DFT results

1. amorphous SiO2 with 4.1 OH groups per square nanometer, reaction O-H* + O-POCl2* → (O)2POCl* + HCl (later ligand exchange; following O-H* + POCl3 → O-POCl2* + HCl; the grafted P is bonded to one O of the surface), 1.45 nm² simulation cell: r2SCAN+rVV10 (remark: one patch of a glass that a learned potential made) lower bound on the imaginary vibrational wavenumber of the transition state 73 cm-1